DFT results

According to PBE0-D3(BJ)/SMD//B3LYP-D4, the aqueous oxidation of the Si-H bond of SiH(SiH3)2-H (a cluster model of silicon) by H2O2 with HCl (concerted oxidation pathway, 3 extra explicit waters, 1 mol L⁻¹ pre-associated etchant) (remark: this method missed its lab check; the change with temperature is unreliable) has a log₁₀(k_TST/s⁻¹) per bond (80 °C, [preassociated etchant] = 1 M) of -6.0.

According to r2SCAN+rVV10, the band of the C-H stretch of CH2 bonded to C and N (the highest in wavenumber of 3 such; one mode per cell) at the reacting site after the step N-H* + Hf(NEtMe)4 → N-Hf(NEtMe)3* + HNEtMe on AlN(10-10) with all Al on-top sites singly occupied by NH2 and all N on-top sites by H (0.9 nm² per periodic cell) (remark: the product may have lower forms) has an average length of the stretching bonds of 1.097 Å.

According to binary-encounter-Bethe (BEB) theory on Hartree-Fock orbitals with an ωB97M-V threshold, gaseous Se(SiMe3)Cl (name: chloro(trimethylsilyl)selenium) (remark: not checked against measurements) has a total EI cross section (10 eV) of 0.348 Å², a total EI cross section (12 eV) of 1.04 Å², a total EI cross section (15 eV) of 2.92 Å², a total EI cross section (20 eV) of 7.47 Å², a total EI cross section (30 eV) of 13.6 Å² and a total EI cross section (50 eV) of 18.3 Å².

According to RPBE ΔSCF on r2SCAN+rVV10 geometries, a surface Ru atom (bonded to O and 9 Ru, and to O of the adsorbate; 1.1 Å below the adsorbate-free surface's top heavy atom) beside adsorbed atomic O on Ru(0001)-(2×2) with 0.25 ML of O in hcp sites (surface coverage 0.99 nm⁻²) (remark: a bond of the surface opens) has a Ru 3d5/2 core-level binding energy relative to EF (calibrated against one experimental peak) of 280.29 eV and a ΔEB(Ru 3d5/2) relative to the substrate line of 0.30 eV.

At the r²SCAN level, the Bi-C pair (Bi_Si–C_Si) in Si (silicon) (charge -1, Cs but nearly C3v symmetry, local vibrational mode: the 2nd highest of 2) shows a harmonic wavenumber ν̃ of 737 cm-1, a harmonic vibrational frequency (64-site supercell, single k-point) of 701 cm-1, a harmonic frequency with ¹³C substituted for ¹²C at the defect C atom of 714 cm-1 and a harmonic vibrational frequency with silicon-30 substituted for silicon-28 at a site 1.90 Å from the defect's carbon atom of 735 cm-1.

According to r2SCAN on r2SCAN+rVV10 geometries, a Cl atom (in Cl4Mo; bonded to Mo; one of 2 alike) of reacted MoCl5 (split into Cl4Mo (on Mo and O) and Cl (on Mo)) on Mo(110)-(2×1) with 0.5 ML of O in threefold hollow sites (surface coverage 0.89 nm⁻²) (remark: other products may be lower) has a Q_Bader of Cl (ground state) of -0.50 e, a final-state Bader charge of Cl, including the core-hole charge of 0.04 e and a change in adsorbate Bader electron population from the ground state to the core-hole state (overestimates electron transfer) of 0.76.

At the collision-limit rate theory on r2SCAN-D4//ωB97X-D3(BJ) level, the gas-phase reaction Hf(N(CH3)2)4 + SiH(NH2)3 → HfH(N(CH3)2)3 + Si(NH2)3(N(CH3)2) (second reactant: a molecular model of a hydride on nitride; surface modeled: silicon nitride) (remark: not checked against measurements; no saddle was found, and the real rate may be far lower) shows a log10 of an upper bound on the high-pressure-limit rate coefficient in cm³ molecule⁻¹ s⁻¹ at 100 °C of -13.9, a log10 of an upper bound on the high-pressure-limit rate coefficient in cm³ molecule⁻¹ s⁻¹ at 200 °C of -13.0, a log10 of an upper bound on the high-pressure-limit rate coefficient in cm³ molecule⁻¹ s⁻¹ at 300 °C of -12.4 and a log10 of an upper bound on the high-pressure-limit rate coefficient in cm³ molecule⁻¹ s⁻¹ at 400 °C of -12.0.

According to rev-vdW-DF2, PH adsorbed on Si-terminated CoSi2(111) (remark: this method missed its lab check) has an energy of formation from PH3(g) and H2(g) of -0.89 eV.

According to rev-vdW-DF2, atomic Cl adsorbed on Cu(100), with half a layer of Cl in fourfold hollows (c(2×2)) (coverage of 0.99 nm⁻²) (remark: not checked against measurements) has an Ead (negative values indicate attraction to the surface) of -1.82 eV and an adsorption energy relative to ½ Cl2 of -0.40 eV.

At the LDA level, anatase TiO2 with 1 Y for Ti and 1 Ta for Ti in 8 formula units (lowest arrangement found, stress-free) (remark: the same calculation in r2SCAN+rVV10 missed its lab check; these methods wrongly put other TiO2 phases below rutile) shows an E_rel (rutile reference) of -39.2 meV per formula unit.

According to rev-vdW-DF2//r2SCAN+rVV10, initially bare Ge(100), with buckled dimers (p(2×2)), after adsorbing 9.4 N per nm² (1.28 nm² cell) (remark: a rebuilt layer, which a real surface needn't reach; r2SCAN+rVV10 missed its lab check on level shifts) has a shift of the vacuum level from the unmodified surface, relative to the potential deep in the slab of -0.17 eV.

At the HSE06 level, Si on C's site in 4H-SiC (P63mc) (in its lowest form at each charge) (remark: not checked against measurements) shows a lowest of the three principal elastic dipole components, charge +1, Fermi level pinned to the VBM (positive = lattice dilation) of 16.3 eV, a middle of the three eigenvalues of the elastic dipole P, charge state q = +1, Fermi level pinned at the VBM, P > 0 for expansion of 21.9 eV and an elastic dipole tensor, max. principal value (q = +1, EF at VBM, > 0 for expansion) of 24.8 eV.

At the DD-PBE0 on HSE06 geometries level, an O vacancy in zircon (ZrSiO4) (charge -1, spin 1/2, about Cs symmetry, nucleus: O with 1 Si at 1.61 Å and 2 Zr at 2.21 to 2.26 Å, 2.26 Å from the atom with the most spin) (remark: the sign means little, as η is near 1) shows a ¹⁷O NQCC of 2.76 MHz.

According to PBEsol on HSE06 geometries, the F-N pair (F_O–N_O) in ZnO (zinc(II) oxide) (charge +1, spin 1/2, about Cs symmetry, nucleus: Zn with 1 N at 1.91 Å and 2 O at 1.92 Å, 1.91 Å from the atom with the most spin) has a CQ(⁶⁷Zn) of 43.2 MHz and a spin-up minus spin-down electron count in the atom's Voronoi cell of 0.024 electrons.

According to r²SCAN, substitutional W on Ti sites at the (011) twin boundary of C54-TiSi2 (boundary solute density of one atom per 1.13 nm², a, b and c assigned from shortest to longest axis) (remark: not checked against measurements) has a solute binding energy at the most stable site relative to a substitutional site in bulk TiSi2, negative if bound of 0.09 eV.

At the ωB97X-D3(BJ) level, gaseous RhH(PF3)3⁺ (doublet, cation of: hydridotris(trifluorophosphine)rhodium) shows a distance between Rh and H of 1.584 Å, a smallest rhodium–phosphorus internuclear separation (central atom to ligand) of 2.279 Å, a longest center-to-ligand Rh–P distance of 2.345 Å, a narrowest H–Rh–P angle of 80 deg, a θ_max(H–Rh–P) of 179 deg and a smallest P–Rh–P valence angle of 99 deg.